Compound & Case & Functional & Deformation energy of the surface [eV] & Deformation energy of the adsorbate [eV] & Interaction energy of the deformed adsorbate and surface [eV] & Nonlocal dispersion term of the adsorption energy [eV] \\
\hline
SiH2(NHtBu)2 adsorbed on bare α-quartz SiO2(0001), closed by siloxane bridges & molecular adsorbate, areal density 0.70 nm⁻² & r²SCAN+rVV10 & 0.00 & 0.03 & -0.59 & -0.45 \\